Calculated properties

| compound | symmetry | method | remark | net moment [μB/atom] | observed |
|---|---|---|---|---|---|
| RhTiVO6 | P21 | r2SCAN | - | 0.00 | - |
| tetragonal CsAgTe | P4/nmm, No. 129 | HSE06+D3 | - | 0.00 | - |
| orthorhombic Nb2CoSi2 | Immm, No. 71 | r2SCAN | the magnetic order is undecided | 0.08 | - |
| tetragonal TiTaMo | I4mm, No. 107 | r2SCAN | - | 0.00 | - |
| orthorhombic Sc3CrC3 | Cmcm, No. 63 | r2SCAN | the magnetic order is undecided | 0.08 | - |
| In2SnB6O12 | R-3 | r2SCAN | - | 0.00 | - |
| orthorhombic ScGaAl2N4 | Cmc2_1, No. 36 | HSE06 | - | 0.00 | - |
| h-BN-type zinc monoxide | P6_3/mmc, No. 194 | LDA | - | 0.00 | ZnO (P63mc): saturation moment per atom = 0.0045 μB (298 K, defect-induced, 480 nm sputtered oxygen-tuned film; thicker films diamagnetic, SQUID magnetometry) |
| trigonal Hf8Al2Pb2N5 | P-3m1, No. 164 | r2SCAN | - | 0.00 | - |
| trigonal Mn2SnO6 | P-31m, No. 162 | r2SCAN+rVV10 | - | 0.00 | - |
| rhombohedral Fe4AlSi3 | R3, No. 146 | r2SCAN | - | 0.68 | - |
| triclinic MoTeO6 | P-1, No. 2 | r2SCAN | - | 0.00 | - |
| trigonal Ca7Cd2Se3S6 | P-3m1, No. 164 | r2SCAN+rVV10 | - | 0.00 | - |
| Ir8ZnAl7 | Pm-3m | r2SCAN | - | 0.00 | - |
| CaPd4Al | P4/mmm | r2SCAN | - | 0.00 | - |
| rhombohedral WPd3 | R-3m, No. 166 | r2SCAN | - | 0.00 | - |
| rhombohedral ScHf2TaC4 | R-3m, No. 166 | r2SCAN | the magnetic order is undecided | 0.02 | - |
| rhombohedral GaSb2 | R3m, No. 160 | r2SCAN+rVV10 | - | 0.00 | - |
| cubic SrSnSe2 | Fd-3m, No. 227 | r2SCAN+rVV10 | - | 0.00 | - |
| Zr2N | P4/mmm | r2SCAN | - | 0.00 | - |
| monoclinic AuInO2F2 | P2/m, No. 10 | optB86b-vdW | - | 0.00 | - |
| Ge8Te7Se | R3m | r2SCAN+rVV10 | - | 0.00 | - |
| triclinic Ba7NiNb16O48 | P1, No. 1 | r2SCANh | - | 0.03 | - |
| orthorhombic CaLaNiN | Cmcm, No. 63 | r2SCAN | - | 0.00 | - |
| orthorhombic Cs3BiSe4 | P2_12_12_1, No. 19 | r2SCAN+rVV10 | - | 0.00 | - |
| orthorhombic NdErNi | Cmcm, No. 63 | r2SCAN | 4f moments left out | 0.00 | - |
| tetragonal Nb3Se2S4 | P4_2/n, No. 86 | r2SCAN | - | 0.00 | - |
| CaCu2Ga5 | Immm | r2SCAN | - | 0.00 | - |
| Sc3V2C4 | R-3m | r2SCAN | - | 0.00 | - |
| MnP-type nickel monogermanide | - | r2SCAN-L | - | 0.00 | - |
| tetragonal CdGa2SiAs4 | I-4, No. 82 | r2SCAN+rVV10 | - | 0.00 | - |
| orthorhombic CaIrIn2 | Pnma, No. 62 | r2SCAN | - | 0.00 | - |